Calculated properties

Within RPBE//rev-vdW-DF2, surface decomposition of MoF₆* to MoF₅* + F* on the Si termination of Mo₅Si₃(110) (remark: the saddle is mainly another motion than the bond's breaking; further bonds break past the saddle) is found to have an activation energy (Ea) relative to the adsorbed reactant state of 0.59 eV and an ETS relative to the gas-phase reactant of -0.20 eV. Within rev-vdW-DF2, the reaction AlH* → Al* + H* on Al-terminated D023-ZrAl3(110) (remark: this method missed its lab check) is found to have an activation energy (Ea) relative to the adsorbed reactant state of 0.38 eV. Within r2SCAN+rVV10//rev-vdW-DF2, the reaction Al(dmap)(CH3)* → Al(CH3)* + dmap* on Al/Cu-terminated θ-CuAl2(101) (dmap: 1-dimethylamino-2-propoxide) (remark: the same calculation in rev-vdW-DF2 missed its lab check) is found to have an activation energy (Ea) relative to the adsorbed reactant state of 1.51 eV. Within optB88-vdW//rev-vdW-DF2, the reaction Rh(cyclo[CCH2CH2CHCHCH2CH2CH])(Cp)* → Rh(Cp)* + cyclo[CCH2CH2CHCHCH2CH2CH]* on Rh(100) (remark: the same calculation in rev-vdW-DF2 missed its lab check; an adsorbate's ring lies on the surface, and has nearly left its metal; the barrier may be too low, as DFT didn't follow the whole path; the barrier may be far too high, as the path may not begin at the reactant's lowest pose) is found to have an activation energy (Ea) relative to the adsorbed reactant state of 0.91 eV. Within optB88-vdW//rev-vdW-DF2, decomposition of adsorbed Ir(CH₂CHCH₂)(CO)₃ to adsorbed Ir(CH₂CHCH₂)(CO)₂ and adsorbed CO on the Ir(100) surface (remark: the same calculation in rev-vdW-DF2 missed its lab check; it probably has a faster way to split) is found to have an activation energy (Ea) relative to the adsorbed reactant state of 0.07 eV and an ETS relative to the gas-phase reactant of -4.93 eV. Within optB88-vdW//rev-vdW-DF2, surface decomposition of CH₃CCH₂* to CH₂CCH₂* + H* on the Al termination of NiAl(100) (remark: the same calculation in rev-vdW-DF2 missed its lab check) is found to have an activation energy (Ea) relative to the adsorbed reactant state of 1.00 eV. the reaction Ti(N(CH3)2)2Cl2* → Ti(CH3NCH2)(N(CH3)2)Cl2* + H* on Si-terminated C54-TiSi2(111) precovered with 5.1 I per nm² (1.36 nm² cell) was studied in rev-vdW-DF2 (remark: this method missed its lab check on clean surfaces' barriers), where its activation energy (Ea) relative to the adsorbed reactant state equals 1.24 eV and its ETS relative to the gas-phase reactant equals 0.62 eV. the reaction SiH3CH3* → CH3* + SiH3* on Ni-terminated δ-Ni2Si(100) (axes b < a < c) precovered with 13.4 Si per nm² (1.05 nm² cell) was studied in r2SCAN+rVV10//rev-vdW-DF2 (remark: the same calculation in rev-vdW-DF2 missed its lab check on clean surfaces' barriers; the surface itself rearranges), where its activation energy (Ea) relative to the adsorbed reactant state equals 1.30 eV, its reverse Ea relative to isolated adsorbed products equals 3.15 eV and its ETS relative to the gas-phase reactant equals 0.91 eV. Within RPBE//rev-vdW-DF2, the reaction Ru(Me-amd)2(CO)2* → Ru(Me-amd)(CO)2* + Me-amd* on Ru(0001) precovered with 5.0 H per nm² (1.59 nm² cell, Me-amd: N,N'-dimethylacetamidinate) (remark: the search may have missed a lower arrangement of the layer) is found to have an activation energy (Ea) relative to the adsorbed reactant state of 0.32 eV and an ETS relative to the gas-phase reactant of -0.19 eV. the elementary step Mo(NH₂)I₄* → MoI₄* + NH₂* on the Mo/N termination of β-Mo₂N(001) was studied in optB88-vdW//rev-vdW-DF2 (remark: the same calculation in rev-vdW-DF2 missed its lab check; close to its periodic image, so may depend on the cell's size; only an estimate, as no saddle converged; a reactant or product has no intact minimum; further bonds break past the saddle), where its activation energy (Ea) relative to the adsorbed reactant state equals 0.73 eV. the dissociation of adsorbed CH₃C(CH₃)NCCH₂ into adsorbed CH₃CCH₃ and CH₂CN on Ni/Si-terminated NiSi(010) (lattice parameters b < a < c) was studied in RPBE//rev-vdW-DF2, where its activation energy (Ea) relative to the adsorbed reactant state equals 1.23 eV. Within r2SCAN+rVV10//rev-vdW-DF2, the formation of Al(CH₃)₂* and Cl* from Al(CH₃)₂Cl* on the Al/Ir-terminated IrAl(110) slab with CH₂CHCH₂ preadsorbed at a surface density of 2.9 nm⁻² (1.02 nm² cell) (remark: the same calculation in rev-vdW-DF2 missed its lab check on clean surfaces' barriers; the layer rearranges into a higher form than its reference, and a lower one may exist) is found to have an activation energy (Ea) relative to the adsorbed reactant state of 1.31 eV and an ETS relative to the gas-phase reactant of -0.81 eV. Within r2SCAN+rVV10//rev-vdW-DF2, the elementary step CCHCH₂CHCCHCH₂CO* + * → CCHCH₂CHCCHCHCO* + H* on Pt(111) (remark: the same calculation in rev-vdW-DF2 missed its lab check) is found to have an activation energy (Ea) relative to the adsorbed reactant state of 0.83 eV. SiClI(ads) → SiCl(ads) + I(ads) on HfSi(210) (Si termination, b < c < a setting) was studied in r2SCAN+rVV10//rev-vdW-DF2 (remark: the same calculation in rev-vdW-DF2 missed its lab check), where its activation energy (Ea) relative to the adsorbed reactant state equals 0.17 eV. Within rev-vdW-DF2, the reaction Co(Me-amd)2* → Co(Me-amd)* + Me-amd* on Co/Si-terminated CoSi(100) precovered with 14.1 Si per nm² (1.56 nm² cell, Me-amd: N,N'-dimethylacetamidinate) (remark: this method missed its lab check on clean surfaces' barriers; the surface itself rearranges; the barrier may be far too high, as the path may not begin at the reactant's lowest pose; the saddle is mainly another motion than the bond's breaking; DFT didn't follow the whole path) is found to have an activation energy (Ea) relative to the adsorbed reactant state of 1.17 eV. Within r2SCAN+rVV10//rev-vdW-DF2, the reaction HfH(NH2)(Cp)* → HfH(Cp)* + NH2* on Hf/N-terminated HfN(100) (remark: the same calculation in rev-vdW-DF2 missed its lab check) is found to have an activation energy (Ea) relative to the adsorbed reactant state of 1.30 eV.